Simulation summary

Calculations on the (11-20) face of rhombohedral KScSe2 (R-3m, No. 166) (3.9 Å film) with HISS yield a calculated energy band gap of 3.75 eV. Calculations on a Si substitutional on O (next to 1 Ir) in tetragonal Ba2IrO4 (I4/mmm, No. 139) (1 in 20) with GAM (remark: doubtful: it includes the strain energy of another functional's geometry) yield a substitutional energy of 5.92 eV. With HSE, we obtain for Pt5Ni (Pm) (remark: doubtful) an electronic density of states near the Fermi level (within about 0.4 eV) of 0.533 states/eV per atom, a spin polarisation near the Fermi level of -0.96 % and a maximum site-projected spin moment of 1.528 μ_B. With r²SCAN, we obtain for the (110) face of orthorhombic Hf3SiC (Cmcm, No. 63) (13.0 Å film) an average nearest-neighbour interatomic distance of 2.319 Å, a slab thickness between the outermost nuclei of 11.89 Å and a min. internuclear distance of 2.090 Å. Calculations on NaSrAs (F-43m) with optB88-vdW (remark: doubtful) yield a reciprocal of the direction-averaged inverse hole effective mass of 1.156 m₀. Calculations on hexagonal Mg4Pt2GaGe (P-6m2, No. 187) with SevenNet-0 (machine-learned potential) yield a lowest zone-center optical phonon frequency (negative if imaginary) of 52.31 cm-1. With r²SCAN, we obtain for a thin film exposing the (001) face of MgScPt (about 8 Å thick (on the ordered crystal's own axes), with Hf for the outermost Sc) a calculated energy band gap of 0.00 eV. Calculations on a neutral Ga-site vacancy in trigonal MgLaNi2Ga2 (P-3m1, No. 164) (24-atom cell, from the pure elements) with HSE (remark: doubtful: it includes the strain energy of another functional's geometry) yield a formation energy E_f of 2.22 eV. With GGA-PBEsol, we obtain for a neutral Ga-on-Hf antisite in Hf2MoGa5 (I4/mmm) (32-atom cell, from the pure elements) a formation energy E_f of 1.61 eV. With r2SCAN+D3(BJ), we obtain for NbMo3S8 (Cm) an a of 12.17 Å, a lattice parameter b of 3.224 Å, a cell parameter along the c axis of 11.16 Å, a crystal density of 4.888 g/cm^3, an average nearest-neighbour interatomic distance of 2.404 Å and a conventional unit-cell parameter β of 98.81 °. With rev-vdW-DF2, we obtain for NbV3O10 (Pm) an enthalpy of formation of -2.52 eV atom⁻¹. With M08-HX, we obtain for rutile SnO2 a calculated largest energy gap near the Fermi level of 6.993 eV and a calculated gap between the highest occupied and lowest unoccupied levels of 6.993 eV. In experiments on it, the band gap is 3.6 eV (n-type).